According to PBEsol, the band of the Si-O stretch of O bonded to Hf and Si (mixed with the Hf-O stretch of O bonded to Hf and Si; one mode per cell) at the reacting site before the step O-HfCl3* + H2O2 → O-HfCl2(OOH)* + HCl (earlier: HfCl4 binds at O-H and loses Cl as HCl) on SiO$_{2}$(101) (α-cristobalite, 4.9 single silanols/nm²) (1.6 nm² per periodic cell) (remark: not checked against measurements; rough, from few k-points) has a total in-plane IR intensity per cell (both components added) of 270 km/mol.